First-principles data

crystal  symmetry  case  theory  result
Ge5C  P-1  neutral Ge vacancy (site 4 of 5), 24 atoms/cell  WC  mean density of states in a window of roughly ±0.4 eV centred on EF 0.254 states/eV per atom
D022 Al3Ta  -  -  revPBE  mean density of states in a window of roughly ±0.4 eV centred on EF 0.191 states/eV per atom
In6PAs3Sb2  P3m1  -  PBE  mean density of states in a window of roughly ±0.4 eV centred on EF 0.477 states/eV per atom; arithmetic mean of the Voigt and Reuss shear moduli 23.67 GPa; VRH Young's modulus 62.18 GPa; elastic stiffness constant C11 87.84 GPa; elastic stiffness constant C12 39.48 GPa; elastic stiffness constant C13 42.01 GPa
AuIn2Ag2  Fmm2  -  r2SCAN  mean density of states in a window of roughly ±0.4 eV centred on EF 0.270 states/eV per atom
Pt  -  -  optB88-vdW  mean density of states in a window of roughly ±0.4 eV centred on EF 1.498 states/eV per atom
Hg2AsI  R3m  -  PBE  mean density of states in a window of roughly ±0.4 eV centred on EF 0.104 states/eV per atom
Mo3VN4  P-3m1  -  PBE  mean density of states in a window of roughly ±0.4 eV centred on EF 0.441 states/eV per atom
Hf5CN4  R-3m  O substituting for N (site 1 of 2), 8.33% O  PBE  mean density of states in a window of roughly ±0.4 eV centred on EF 0.268 states/eV per atom